Calculated properties

low-density non-crystalline InGaZnO4 (mass density 5.53 g/cm³), O atom (bonded to 2 Ga and 1 Zn; 3.22 Å from the defect) at interstitial H (charge -1; as H on metal; nearest metals In at 1.8 Å, In at 2.3 Å, Ga at 3.2 Å, Zn at 3.5 Å and Ga at 3.5 Å) by r2SCAN (remark: not checked against measurements; a learned potential made the glass; usually not the lowest form at this charge; without the cell's charged background, about 0.2 eV higher per unit of positive charge; with the core hole its sign may differ) → initial-state O 1s binding-energy shift (relative to its element's mean in the defect-free film) 0.00 eV, initial-state O 1s binding-energy shift (relative to the same atom without the defect) -0.09 eV